Within DFT-HSE06, SrAu₂P (I4̄m2) is found to have an electronic density of states near the Fermi level (within about 0.2 eV) of 0.373 states/eV per atom and an average Fermi velocity of 5.263 10⁵ m/s. Within DFT-HSE06, La7Zr (Fm-3m) is found to have an electronic density of states near the Fermi level (within about 0.4 eV) of 1.263 states/eV per atom. Within DFT-PBEsol, Cu substituting for Cd (Cu_Cd) in Mg₂CdZnS₄ (I4̄2m) (1 in 4) is found to have a M_tot per cell of 1 Bohr magnetons and a maximum atom-resolved spin moment of 0.356 Bohr magnetons. Within PET-OMAD-S (machine-learned potential), a neutral W vacancy in NbWMo2 (P4/mmm) (32-atom cell, from the pure elements) is found to have a defect formation energy of 4.07 eV. Sn substituting for Si (Sn_Si) in a sheet of SiTe₂ (1 in 8) was studied in TM, where its IP equals 5.26 eV. In substituting for Zn (In_Zn) in stannite-type Cu₂ZnSiSe₄ (1 in 4) was studied in DFT-r2SCAN (remark: doubtful), where its M_tot per cell equals 0.183 Bohr magnetons and its maximum atom-resolved spin moment equals 0.047 Bohr magnetons. Within DFT (LDA), P substituting for S in Ag3VSSe3 (R3m) (1 in 4) (remark: doubtful: it includes the strain energy of another functional's geometry) is found to have a substitution energy of 1.39 eV. Within DFT (LDA), Bi substituting for Zr in a sheet of HfZrS2Se2 (25% Bi) is found to have a WF of 6.45 eV. A two-dimensional structure of ZrGeSSe₃ (Cmc2₁) (2 layers) was studied in HSE06+D3, where its mean nearest-neighbour distance equals 2.396 Å, its geometric thickness (center to center of the outermost atoms) equals 14.71 Å and its avg. interlayer spacing equals 7.700 Å. a NaCuF₃(001) slab (Pnma) (5.4 Å film) was studied in DFT-r2SCAN, where its maximum atom-resolved spin moment equals 0.771 Bohr magnetons. Within DFT-PBEsol, NaYCoWO6 (P21) is found to have a calculated HOMO-LUMO gap of 0.000 eV. Cd substituting for Ge (Cd_Ge) in Hf₂Ge (I4/mcm) (1 in 8) was studied in r2SCAN+rVV10, where its substitution energy equals 2.86 eV. Within DFT-HSE06, a neutral missing vanadium atom (Va_V) (site 2 of 4) in TiTa₃V₈ (P3m1) (36-atom cell) is found to have an electronic density of states near the Fermi level (within about 0.4 eV) of 0.879 states/eV per atom. Within DFT-HSE06, Co substituting for Ni (Co_Ni) (site 3 of 4) in MnFe₄PdNi₄ (P4mm) (25% Co) is found to have an electronic density of states near the Fermi level (within about 0.4 eV) of 0.357 states/eV per atom, a spin polarisation near the Fermi level of -39.33 %, a M_tot per cell of 20.87 Bohr magnetons and a maximum atom-resolved spin moment of 4.006 Bohr magnetons. K2SCl6 (C2/m) was studied in r2SCAN+D3(BJ) (remark: doubtful: it includes the strain energy of another functional's geometry), where its ΔH_f equals -1.23 eV per atom. Within DFT-HSE06, a neutral In vacancy in Y4InSe3 (I4/mmm) (32-atom cell, from the pure elements) (remark: doubtful: it includes the strain energy of another functional's geometry) is found to have a defect formation energy of 1.96 eV. Sr2AcYO4I2 (Amm2) was studied in TASK (remark: doubtful), where its reciprocal of the direction-averaged inverse hole effective mass equals 1.960 m_e. Within rev-vdW-DF2, a BaRh₂B₂(101) slab (I4/mmm) (3.7 Å film) is found to have a WF of 4.20 eV. Cs₂Pb₂I₃Br₃ (Pmc2₁) was studied in PET-MAD-S 1.6 (machine-learned potential), where its bulk modulus K equals 14 GPa. Within SCAN+rVV10, a neutral As-on-Sb antisite (As_Sb) (site 3 of 3) in Ga₆AlAs₄Sb₃ (P1) (28-atom cell, from the pure elements) (remark: doubtful: it includes the strain energy of another functional's geometry) is found to have a defect formation energy of -0.38 eV. Within DFT (LDA), Li₃MnPt₄Sn₄ (P4̄3m) (remark: not the ground state) is found to have a net magnetization of 0.30 μB/atom. Within DFT-r2SCAN, a Cd₂Hg₂STe₃(112̄0) slab (R3m) (6.7 Å film) is found to have an IP of 5.44 eV. A neutral Ba vacancy in Ba3Bi4O12 (Im-3) (38-atom cell, from the pure elements) was studied in rev-vdW-DF2 (remark: doubtful: it includes the strain energy of another functional's geometry), where its defect formation energy equals 7.92 eV. a Bi₃AsSe₂(010) slab (C2/c) (6.9 Å film) was studied in DFT-r2SCAN, where its WF equals 4.22 eV.